ωB97M-V/SMD//B3LYP-D4 run on the aqueous cleavage of the B-N bond of B(NH2)(OH)-NHB(NH2)2 (a cluster model of boron nitride) by H3PO4, 3 further explicit waters, etchant at 1 mol/L, associative path (remark: this method missed its lab check) finished: Gibbs free energy of the product complex relative to the separated reactants at 25 °C = -57.8 kJ/mol
HSE06 run on an adatom of Ti on free-standing monolayer SnSe (puckered) (remark: the same atoms are lower as another defect; such sites, shapes and spins missed their lab check) finished: height of the Ti atom above the outermost atomic plane (q = -2) = 0.07 Å, Bader partial charge on the Ti atom, cell charge -2 = 1.14 e
HISS run on O vacancy near the interface of nitrided SiO2 on 4H-SiC(11-20), a-SiO₂ side, 0.6 Å from interface 1, site with 2 Si nearest neighbors (remark: one site in one model; one charge is only metastable; the same calculation in HSE06 missed its lab check) finished: thermodynamic transition level ε(0/-1) relative to the 4H-SiC valence band maximum = 5.20 eV
TASK on r2SCAN geometries run on Cl-doped CdTe (F-43m, 9.0×10²⁰ cm⁻³, 6.25% of Te sites substituted), neutral dopants in a periodic supercell, lattice constants fixed at the undoped r2SCAN+rVV10 values, without SOC (remark: the same calculation in HSE06 missed its lab check; the sampled k-points may miss some valleys) finished: optical gap widening in a charged cell of the undoped host with as many extra electrons and a uniform positive background = 1.104 eV, conductivity effective mass of the undoped host with an equal electron concentration in jellium = 0.416 m_0, intraband plasma frequency of the pure host at equal electron doping with a homogeneous neutralizing background = 1.73 eV